Calculated properties

[r2SCAN+rVV10] HfI4 adsorbed on the clean Ir(111) surface, adsorbed without dissociation, 0.98/nm² (remark: partly dissociated, with a bond stretched by over 18%; at best metastable, as a reacted form is lower in r2SCAN+rVV10): d_min(Hf_ads-Ir_surf) = 2.45 Å, d_min(I_ads-Ir_surf) = 2.71 Å, largest Δr(Hf–I) upon adsorption = 0.671 Å